## 2H-molybdenum(IV) telluride (No. 194), point defect Niᵢ
r2SCAN+rVV10 results
distance from the Ni atom to its nearest neighbour, Te (charge +1): 2.40 Å